Computed values

HfTi2C2Sb2 [R-3m]
functional: r²SCAN
mass density: 7.34 g/cc
E_compound − E_competing phases: -8 meV atom⁻¹
cohesive energy: 5.93 eV per atom
Fermi-level density of states: 0.20 per eV per atom

Cu4Ge [I4/m, tetragonal], (121) surface plane
functional: the study of adsorption in HSE06+D4 (starting from r2SCAN's structures)
ΔE_H* (HSE06+D4): -0.44 eV
ΔE_S* (HSE06+D4): -1.28 eV
HSE06-D4 adsorption energy of H relative to that of S: 0.84 eV

Ca6VMo5O24 [P-1, triclinic]
functional: r2SCAN+U
mass density: 4.13 g/cc
E_compound − E_competing phases: 34 meV atom⁻¹

CaCo3As8O16 [P2]
functional: r2SCAN+U
net magnetization: 0.11 μB per atom